Computed values

compound, case, theory, remark, total energy relative to the wurtzite structure [meV per formula unit]
"sphalerite-type AlN with B and Y occupying 16.7% and 16.7% of the cation sublattice, respectively", "fully relaxed, single Al32B8Y8N48 SQS", LDA, not checked against measurements, 52.7